Computed values

crystal & symmetry & system & observed & functional & remark & effective mass of electrons [m_0] \\
\hline
tetragonal Rb₂CdTiO₄ & No. 82 & - & - & r²SCAN & - & 0.63 \\
Ga7AlTe2Se6 & P3m1 & +2% uniaxial strain along [1-100], other dimensions held & - & r2SCAN+D3(BJ) & doubtful & 0.44 \\
orthorhombic K₂SnAs₂ & No. 72 & [010] axis strained uniaxially by +1.6% & - & r²SCAN & doubtful & 0.19 \\
α-aluminium hydride & - & under 5 GPa pressure & - & LDA & - & 0.33 \\
PbSb2O6 & P-31m & +1.5% uniaxial strain along [1-100], other dimensions held & - & LDA & - & 0.42 \\
rhombohedral CdSiBr₆ & No. 148 & - & - & BEEF-vdW & - & 0.35 \\
KScSeTe & R3m & - & - & LDA & - & 0.57 \\
trigonal K₂CuCoH₆ & No. 164 & - & - & LDA & - & 0.80 \\
monoclinic BaHfSb₂O₈ & No. 12 & (001) plane strained biaxially by +0.75% & - & LMBJ & doubtful & 0.68 \\
monoclinic Si₈H₁₉AlCl₂N₂ & No. 4 & - & - & vdW-DF3-opt2 & doubtful & 2.79 \\
monoclinic C₂H₈FN₄O₄P & No. 9 & [001] axis strained uniaxially by -0.8% & - & rVV10 & doubtful & 3.36 \\
tetragonal Ag₂TlNbO₄ & No. 121 & - & - & SCAN & doubtful: it relaxed to a cell whose proportions differ from the given one's by over 8% & 0.65 \\
tetragonal K₂SnH₅F & No. 107 & - & - & LDA & - & 0.45 \\
Ba3Y4O9 & R3 & -1% biaxial strain in the (10-10) plane & - & GGA-PBEsol & - & 0.54 \\
SiC & P3m1 & - & SiC (α, wurtzite, P63mc): electron mass = 0.6 m_e & LDA & - & 0.34 \\
orthorhombic AgC₄P₃ & No. 46 & - & - & AK13 & doubtful: the gap is so narrow that the bands may be inverted & 0.28 \\
trigonal BaCa₂CdSi₂O₈ & No. 164 & in the unit cell of BaCa₂MgSi₂O₈ & - & GGA-PBEsol & - & 0.42 \\
orthorhombic Zn₆SSe₂Te₃ & No. 25 & - & - & LDA & - & 0.10 \\
Sr2TaNO3 & Immm & at 2 GPa & - & GGA-PBEsol & doubtful & 0.23 \\
monoclinic indium sesquioxide & No. 12 & - & In2O3 (Ia-3): electron mass = 0.3 m_e (density-of-states) & MS2 & - & 0.13 \\
ScAl3BN5 & R3m & - & - & GGA-PBEsol & doubtful & 0.90 \\
orthorhombic-I ZrO2 & Pbca & -0.8% biaxial strain in the (001) plane & - & GGA-PBEsol & - & 1.39 \\
tetragonal Tl₂MnSiSe₄ & No. 121 & - & - & r²SCAN & - & 0.33 \\
hexagonal Ge₂Bi₂Te₅ & No. 164 & (0001) plane strained biaxially by -1.6% & - & LDA & doubtful: the gap is so narrow that the bands may be inverted & 0.12 \\
monoclinic Cd₃Zn₂Te₄Se & No. 8 & - & - & SG4 & - & 0.06 \\
tetragonal InAl₃P₄ & No. 115 & - & - & PBEsol+D3 & doubtful & 0.33 \\
alpha-CF4 & C2/c & - & - & PBEsol+D3(BJ) & - & 1.23 \\
HCl & Pnma & at 6 GPa & - & r2SCAN+D3(BJ) & - & 0.56 \\
RbKMgSnTe4 & P4222 & - & - & GGA-PBEsol & - & 0.24 \\
In4SnSe4 & Pa-3 & - & - & r²SCAN & - & 0.13 \\
Ag2Li2TiS4 & Aem2 & - & - & MS-B86bl & - & 1.34 \\
tetragonal Mg₂SnSiN₄ & No. 121 & under 3 GPa pressure & - & optB88-vdW & - & 0.26 \\